Calculated properties

amorphous indium gallium zinc oxide with an atomic ratio of In:Ga:Zn = 3:1:1, Zn atom (with a share of the trapped electrons; neighbours O at 1.98, 1.99 and 2.04 Å; nearest metal In at 2.57 Å; 1.54 Å from the defect) at an O vacancy (charge 0; the missing O was bonded to 2 In and 2 Zn; nearest metals Zn at 1.5 Å, In at 1.9 Å, In at 2.3 Å, Zn at 2.3 Å and Zn at 3.5 Å); HSE06 ΔSCF on r²SCAN geometries (remark: not checked against measurements; a learned potential made the glass; it may ionize in a larger cell); core-level Zn 2p binding-energy shift (relative to its element's mean in the defect-free film): -0.09 eV
Al₅O₁₂Y₃ garnet, point defect Co(Al), lattice site of multiplicity 16 and Wyckoff letter a, bonded to 6 O, bond lengths averaging 1.92 Å; hybrid DFT (HSE06); distance from the Co atom to its nearest neighbour, O (charge +1): 1.87 Å; displacement of the Co atom from the lattice site (charge +1): 0.00 Å; distance from the Co atom to its nearest neighbour, O (charge -1): 2.08 Å; displacement of the Co atom from the lattice site (charge -1): 0.00 Å
AlN(10-10), with one NH2 on each top Al and one H on each top N, recoil ejection of NH2 from the surface, kick along the outward normal to the group NH2 as a whole, which has 1 N-Al bond to the surface and whose N lies 0.77 Å below the highest atom, 0.93 nm² cell at 0 K; HSE06 on r²SCAN geometries (remark: not checked against measurements); frozen-atom removal energy (to take neutral NH2 far away with every atom frozen): 4.65 eV
corundum (Al₂O₃), C(O)-C(O), charge state 0, C1 symmetry; RPBE at r²SCAN's lattice; bond length C-C (at the defect): 1.442 Å
alpha-quartz GeO₂, N(O)-Y(Ge), charge +1, spin 1/2, about C1 symmetry, nucleus: Y with 5 O at 2.05 to 2.81 Å and 1 N at 2.37 Å, part of the defect, 2.37 Å from the atom with the most spin; hybrid DFT (HSE06) (remark: a lower, rearranged state exists; the isotropic part lacks core polarization); isotropic ⁸⁹Y hyperfine coupling a: 6.79 MHz; axial ⁸⁹Y hyperfine coupling b (A∥ = a + 2b): -0.82 MHz
(110) face of bare molybdenum, ordered monolayer of the carboxylic acid C7H5F9O2 (R-COOH → RCOO* + ½ H2, R = 1H,1H,2H,2H-perfluorohexyl), molecules packed at 2.86 per nm², 1 to a cell; optB88-vdW on rev-vdW-DF2 geometries (remark: this kind of calculation missed its lab check; such changes were mostly too negative; noisy by about 0.05 eV; a carboxylate has bent over, and binds through its carbon too); change in work function on coating: 0.71 eV
amorphous InGaZnO₄ quenched at 270 K/ps, In atom (neighbours O at 2.05, 2.06, 2.12, 2.27 and 2.33 Å; nearest metal In at 3.28 Å; 6.58 Å from the defect) at an O vacancy holding one H (charge 0; as H on metal; the missing O was bonded to 2 In and 1 Zn; nearest metals In at 2.0 Å, Zn at 2.1 Å, In at 2.6 Å, Ga at 3.2 Å and Ga at 3.3 Å); LAK on r²SCAN geometries (remark: a learned potential made the glass; it may ionize in a larger cell; this form is never the stable one in HSE06); net s spin on the atom (in its PAW sphere): 0.009 electrons; net p spin on the atom (in its PAW sphere): 0.004 electrons; net d spin on the atom (in its PAW sphere): 0.000 electrons
intermetallic OsAl [Pm-3m], vacancy-mediated calcium diffusion, substitutional on the Al site, paired with V_Al; PBEsol on r²SCAN geometries (remark: not checked against measurements; in the lowest pair an atom of Os has filled the Al vacancy and left its own site empty); solute-vacancy binding energy (positive if they attract): 0.77 eV
amorphous ternary oxide containing gallium and zinc in a mole ratio of 5 to 1, Ga atom (bonded to 4 O at 1.84 to 1.89 Å) (the higher in coupling of 2 such), melt-quench model no. 7, without defects; r²SCAN with semicore states (remark: such values missed their lab check; a learned potential made the glass); quadrupole coupling C_Q of ⁷¹Ga: 16.2 MHz
bixbyite In2O3 [Ia-3], Te on O's site, net spin 0 μB at charge +4 and 1 μB at charge +3; DD-r²SCAN (remark: it has rearranged away from the named sites; one charge is never the lowest (negative U); the host also self-traps holes; such values missed their lab check); emission width at 0 K (hole capture at charge +3): 0.44 eV
tantalum nitride (TaN) [P-6m2], vacancy-mediated iridium diffusion, at a N lattice site with a paired N vacancy, rich limits bounded by the pure elements or by spontaneously forming vacancies, no competing compounds included; DFT (r2SCAN) (remark: this method missed its lab check; diffusion in real samples may be far faster); activation energy of diffusion with equilibrium vacancies (Ta-rich): 5.23 eV; activation energy of diffusion with equilibrium vacancies (N-rich): 7.89 eV
NbN [Fm-3m], in shear on (001) along [100], other stresses relaxed; DFT (r2SCAN) (remark: in r2SCAN the structure is unstable, or nearly so, even before it's strained); true shear stress (at 11.4% shear strain): 6.92 GPa; true shear stress (at 11.8% shear strain): 6.80 GPa; true shear stress (at 12.2% shear strain): 6.57 GPa; true shear stress (at 14% shear strain): 5.25 GPa
α-cristobalite SiO2(101) with 4.9 single silanols per nm², O atom (in C4H10GaO3; bonded to H and O; donating an H bond to O) of the adsorbed product of the step O-GaEt2* + O3 → O-GaEt(CH2CH2-OOOH)* (earlier: GaEt3 binds at O-H and loses Et as C2H6), coverage 0.61 per nm²; PBEsol ΔSCF on r²SCAN+rVV10 geometries (remark: its lab check passed, but had no case like this; the product may have lower forms; less sure, as electrons probably drifted into a level that the hole pulls down); core-level O 1s binding energy (from the vacuum level of the adsorbate-free surface, calibrated to one measured line): 538.57 eV; core-level O 1s binding-energy shift (relative to the substrate's own line): 0.63 eV
gas-phase dissociative ionization e⁻ + MnCp(CO)(N2) → MnCp(CO) + N2⁺ + 2 e⁻; ωB97M-V//ωB97X-D3(BJ) (remark: not checked against measurements; a ground state's spin is unsure); thermochemical threshold energy at 0 K: 16.10 eV
perovskite BaZrO₃ with 1 Al and 1 Ta both substituting for Zr per 8 formula units, lowest arrangement found, stress-free, space group Pm-3m; DD-PBE0 on r²SCAN+rVV10 geometries (remark: not checked against measurements); calculated band gap: 4.6 eV
Si(100)-(2×1), with one F on each dimer atom, etch step (*Si)2(*SiF)Si• + SF4(g) → (*Si)2(*SiF)SiF + SF3(g) (the dangling bond taking F from SF4), 1.18 nm² cell; rev-vdW-DF2//r²SCAN+rVV10 (remark: not checked against measurements; a structure isn't fully relaxed); reaction energy (from the separated reactants to the separated products): -1.62 eV; desorption energy of the gaseous product: 0.13 eV
monoclinic HfO2 [P21/c], N on O's site next to N on O's site, on the O site with 3 Hf neighbours at a mean 2.08 Å and the O site with 3 Hf neighbours at a mean 2.08 Å, net spin 0 μB at charge 0 and 1 μB at charge -1, in a metastable form at charge -1; DFT (r2SCAN) (remark: it has rearranged away from the named sites; one charge is never the lowest (negative U)); mass-weighted displacement ΔQ between the charge states (0/-1): 3.77 amu^½ Å; largest displacement of an atom between the charge states (0/-1): 0.27 Å
cubic diamond (C), point defect Pd(C), charge +1, spin 1/2, about C3v symmetry, nucleus: C with 4 C at 1.52 to 1.55 Å, 5.44 Å from the atom with the most spin, mean of 3 alike; PBEsol on HSE06 geometries; isotropic ¹³C hyperfine coupling a: 7.65 MHz; axial ¹³C hyperfine coupling b (A∥ = a + 2b): 1.06 MHz; net spin on the atom (in its Voronoi cell): 0.008 electrons
the reaction SiCl2I2* → SiClI2* + Cl* on Ni/Si-terminated NiSi(010) (axes b < a < c); optB88-vdW//rev-vdW-DF2 (remark: the same calculation in rev-vdW-DF2 missed its lab check; the path may rise further; only an estimate, as no saddle converged); activation barrier from the adsorbed reactant: 0.15 eV; energy of the transition state relative to the gas-phase reactant: -0.75 eV
Ga₂O₃ (amorphous), hydroxyl's O at interstitial H (charge +1); r²SCAN with a full core hole (remark: such values missed their lab check; a learned potential made the glass; some sites include a lasting rearrangement of the glass); shift of the centroid of the O K-edge absorption (relative to the same atom without the defect, mean over 31 sites): 0.86 eV; shift of the centroid of the O K-edge absorption (relative to the same atom without the defect, lowest of 31 sites): 0.26 eV; shift of the centroid of the O K-edge absorption (relative to the same atom without the defect, highest of 31 sites): 1.26 eV; scatter (1σ) of the shift of the centroid of the O K-edge absorption (over 31 sites): 0.27 eV; shift of the centroid of the O K-edge absorption (relative to the same atom without the defect, mean over the 26 sites where it's bonded to 2 Ga): 0.91 eV; shift of the centroid of the O K-edge absorption (relative to the same atom without the defect, mean over the 5 sites where it's bonded to 3 Ga): 0.63 eV
C on Ga's site with added H near the interface of Al2O3 on GaN(0001), d = 1.3 Å into GaN, interface 1: Ga-polar GaN(0001)/Al₂O₃; HISS (remark: one site in one model; not checked against measurements); binding energy (positive if bound) relative to a free H atom (charge 0 before and after): 4.09 eV; binding energy (positive if bound) relative to a free H atom (charge -1 before and after): 4.22 eV
gas-phase reaction of IrCl₃ with (CH₃)₃CNH₂ to form Ir((CH₃)₃CNH)Cl₂ by proton transfer and HCl elimination; PW6B95-D3(BJ)//ωB97X-D3(BJ) (remark: the same calculation in ωB97M-V missed its lab check on activation energies; strong spin-orbit coupling is left out); activation enthalpy at 298 K (from separated reactants, triplet path): -12.1 kJ/mol
fluorinated wurtzite ZnO(10-10), with 11.9 F per nm², surface O atom (bonded to Zn, and to W of the adsorbate; 0.2 Å above the adsorbate-free surface's top heavy atom) beside reacted WF6 (split into F5W (on O and Zn) and F (on Zn)), coverage 0.75 per nm²; HSE06 ΔSCF on r²SCAN+rVV10 geometries (remark: its lab check passed, but had no case like this; the surface is metastable, as it has a lower form; other products may be lower; less sure, as electrons probably drifted into a level that the hole pulls down); core-level O 1s binding energy (from the vacuum level of the adsorbate-free surface, calibrated to one measured line): 538.94 eV; core-level O 1s binding-energy shift (relative to the substrate's own line): 1.69 eV
Mo substituting for one Ti atom at a depth of 0.2 Å in Si/Ti-terminated Ti₅Si₃(0001); rev-vdW-DF2; height of Mo above the clean surface's top atoms: -0.52 Å; displacement of Mo from the lattice site: 0.51 Å; distance from Mo to the nearest Si: 2.56 Å; distance from Mo to the nearest Ti: 2.69 Å; Bader charge of Mo: -0.38 e; largest displacement of a host atom: 0.09 Å